DFT-HSE06 run on V_O defect in the interface region of GeO2 on Ge(001), interface 2, depth 0.9 Å into a-GeO2, 2 germanium neighbors (remark: one site in one model; one charge is only metastable; this method missed its lab check; includes rebonding) finished: vertical CTL (+1 → 0) referenced to the Ge VBM = 0.31 eV, relaxation energy after the vertical transition from charge +1 to 0 = 2.03 eV, mass-weighted structural difference between the equilibrium geometries in charge states +1 and 0 = 15.2 amu^½ Å